{"formula": "Mg₄ZrNb₃N₈", "sg": "R3̄m", "case": "neutral vacant Mg site (Va_{Mg}) (site 1 of 2), 32-atom cell", "xc": "optPBE-vdW", "remark": "doubtful: the average over energy may be far from the value at the Fermi level itself, and can even change the other way", "density of states within about 0.4 eV of the Fermi level [states/eV per atom]": 0.249}
{"formula": "Cu₂HgSiS₄", "sg": "Pmn2₁", "case": "Mo substitutional on Si (Mo_{Si}), 1 in 4", "xc": "r2SCAN+D3(BJ)-ATM", "net spin moment of the cell [μB]": 2, "largest spin moment on one atom [μB]": 1.199}